First-principles data

Ge2SiN4 (No. 122), substitutional antimony impurity at the germanium site (Sb_Ge), site fraction 1/8 by DFT-PBEsol => cell parameter a 6.840 Å, c lattice constant 6.617 Å, mean distance between the dopant and its 4 nearest neighbours 2.081 Å, volume change per atom 3.337 %
ZnBa2N2 (No. 71), substitutional carbon impurity at the nitrogen site (C_N), doped with 10% carbon and biaxially strained by -1% in the (100) plane by DFT-PBEsol => M_tot per cell 1 μ_B, largest atomic spin magnetic moment 0.296 μ_B
Si2N2O (Cmc21), Cl substituting for O, 1 in 6 by revPBE => M_tot per cell 1 μ_B, largest atomic spin magnetic moment 0.260 μ_B
(1 1 0)-oriented LT-PtTiGe surface, 6.3 Å thin film by PET-MAD-S 1.6+D3(BJ) (machine-learned potential) => surface formation energy 2.34 J/m^2